[hybrid DFT (HSE06)] alpha-Al2O3 in R-3c, C_O–Zn_Al pair, in its lowest form at each charge (remark: not checked against measurements): change in formation energy at a hydrostatic volume change of -1.5% (charge +1, Fermi level at the valence band top) = 216 meV, change in formation energy at a hydrostatic volume change of +1.5% (charge +1, Fermi level at the valence band top) = -219 meV, change in formation energy at -2% biaxial strain in the (001) plane (charge +1, Fermi level at the valence band top) = 673 meV, change in formation energy at +2% biaxial strain in the (001) plane (charge +1, Fermi level at the valence band top) = -480 meV, change in formation energy at -1% strain under uniaxial stress along [100] in the most favourable orientation (charge +1, Fermi level at the valence band top) = 40 meV, change in formation energy at +1% strain under uniaxial stress along [100] in the most favourable orientation (charge +1, Fermi level at the valence band top) = -198 meV